Calculated properties

Within DD-PBE0 on HSE06 geometries, Sn on Zn's site next to a vacancy of Zn in wurtzite ZnO (space group P63mc) (charge +1, spin 1/2, about C1 symmetry, nucleus: Zn with 4 O at 1.94 to 2.00 Å, 2.0 Å from the atom with the most spin) is found to have a zinc-67 nuclear quadrupole coupling constant (NQCC) of 15.9 MHz and an integrated spin magnetization in the atom's Voronoi volume of 0.007 electrons.
Fe$_{\mathrm{Ga}}$ in InGaZnO$_{4}$ (space group P2/m, monoclinic) (Ga and Zn ordered in rows, charge +1, spin 2, about Cs symmetry, nucleus: Zn with 4 O at 1.97 to 2.00 Å, 3.33 Å from the atom with the most spin, mean of 2 alike) was studied in PBEsol on HSE06 geometries (remark: the sign means little, as η is near 1), where its zinc-67 nuclear quadrupole coupling constant (NQCC) equals 8.86 MHz.